Simulation summary

Formula  Symmetry  System  Method  Result
SiCl3  R-3  at 4 GPa  rVV10  volume 23.1 A^3/atom
ordered CdSe₀.₈Te₀.₂  I4/mmm  -  DFT (r2SCAN)  mass per unit volume 6.940 g/cm³; average nearest-neighbor distance 2.810 Å; cell parameter a 4.081 Å; lattice parameter c 28.90 Å; mean Cd-site bond distance (CN = 6) 2.887 Å